compound & space group & system & method & result \\
\hline
Fe$_{4}$VTi$_{3}$Sb$_{4}$ & #215 & - & r²SCAN & net moment 0.25 μB/atom \\
Th3Se2S & Immm & - & r²SCAN & bulk modulus 110 GPa \\
KFe4N4 & I4/m & - & r²SCAN & shear modulus 64 GPa; Young's modulus 165 GPa \\
Ni$_{2}$Cu$_{3}$K$_{2}$F$_{15}$ & #166 & (01$\bar{1}$5) surface plane & r2SCAN+U & surface energy 0.52 J/m2 \\
BiCuSb$_{2}$ & #129 & - & r2SCAN+rVV10 & density 8.17 g/cm³; energy above competing phases 133 meV/atom; cohesive energy 2.94 eV/atom; states at Fermi level 0.35 per eV per atom \\
CaC$_{2}$ & #166 & (12$\bar{3}$2) surface plane & r²SCAN & surface energy 0.42 J/m2 \\
Sn$_{2}$Bi$_{4}$Te$_{9}$ & #12 & NSP calculation & r2SCAN+rVV10 & density 7.24 g/cm³; cohesive energy 2.89 eV/atom; states at Fermi level 0.241 per eV per atom \\
Sn$_{2}$Al$_{3}$F$_{17}$ & #15 & - & r²SCAN & density 3.53 g/cm³; energy above competing phases 41 meV/atom; cohesive energy 4.73 eV/atom \\
Fe$_{6}$BP$_{2}$ & #189 & - & revTPSS & energy of formation -0.43 eV/atom \\
NbLuO$_{3}$ & #62 & - & r²SCAN & volume 12.3 Å³/atom \\
Sn$_{4}$YCsS$_{10}$ & #2 & - & r2SCAN+rVV10 & density 3.87 g/cm³; energy above competing phases 18 meV/atom; cohesive energy 4.03 eV/atom \\
OsFeMn$_{2}$O$_{6}$ & #146 & - & r2SCAN+U & lead of parallel spins over the best other order -242 meV per magnetic atom \\